Simulation summary

r2SCAN with HSE06 band edges gives the point defect V_Zr in Zr2Pt2GaBi [I-42d] (at the allowed chemical potentials that minimize its formation energy) a defect formation energy of the -2 charge state for EF at the valence band edge of 4.39 eV, a defect formation energy of the -3 charge state for EF at the valence band edge of 4.88 eV and a defect formation energy of the -4 charge state for EF at the valence band edge of 5.74 eV. r2SCAN+rVV10 with HSE06 band edges predicts that the point defect Te_I in PtI3 [C2/c] (on the 8f position with (x, y, z) = (0.14, 0.1, 0.12)) has a ZPL position for hole capture by a center of charge -1 of 0.84 eV, a reorganization energy for hole capture by the q = -1 defect of 0.09 eV, an emission peak energy for radiative hole capture in charge state -1 of 0.75 eV and a luminescence band width at 300 K for capture of a hole by the defect with charge -1 of 0.16 eV. HSE06 hybrid DFT predicts that the point defect V_Se in ordered CdSe0.2S0.8 [R3m] (remark: further charges may be stable) has a (2+/0) defect level above the top of the valence band of 0.85 eV and a (2+/0) defect level below the bottom of the conduction band of 0.86 eV. HSE06 hybrid DFT predicts that the (11-20) facet of CdAl4As4S [R3m] (outermost layer CdAl4As4S, subsurface CdAl4As4S, from the bulk band edges) has a CBM depth below vacuum of 3.51 eV. r2SCAN with HSE06 band edges gives the point defect Li_Be in ZnBeGe2N4 [I-4] (remark: further charges may be stable) an unpaired-spin count for q = 0 of 1 and an unpaired-spin count for q = -1 of 0.00. HSE06 hybrid DFT gives the (001) facet of ordered Mg0.5Zn0.5S [P-4m2] (outermost layer a half layer of Zn, subsurface S, from the bulk band edges) a CBM depth below vacuum of 2.97 eV. r2SCAN+rVV10 with HSE06 band edges predicts that the point defect V_Ca in CaAl2Te4 [P4/nbm] (at the allowed chemical potentials that minimize its formation energy) has a defect formation enthalpy with the Fermi energy at midgap of 0.63 eV. r2SCAN+U gives the (10-1) surface of MnF3 [C2/c] (ending in F over MnF, from the bulk band edges) an ionisation energy of 8.02 eV. r2SCAN meta-GGA gives the dilute limit of Ga doping in Ti3ZnN [Pm-3m] (remark: it replaces Zn; with a chemical potential of -0.54 eV for the replaced atom) a solution energy E_sol (elemental solute reference) of -1.10 eV. DD-RSH-CAM predicts that the point defect P_Se in In4Se3 [Pnnm] (Wyckoff site 4g, x = 0.35, y = 0.1, z = 0) has a (0/-) defect level above the top of the valence band of 0.00 eV and a (0/-) defect level below the bottom of the conduction band of 0.59 eV. r2SCAN meta-GGA gives the neutral point defect V_Ni in Mn3Ni5 [Cmmm] (4e site (0.25, 0.25, 0), under Ni-rich conditions) a change in net magnetic moment of -0.7 Bohr magnetons. r2SCAN meta-GGA predicts that the (101) facet of La8Ir5Pd [I-4] (outermost layer Ir, subsurface Pd and, on the other side, outermost layer Ir, subsurface La and 2 La) has an average surface energy of 0.96 J m⁻² and a half the trace of the mean surface stress tensor (tensile positive) of 0.4 N/m.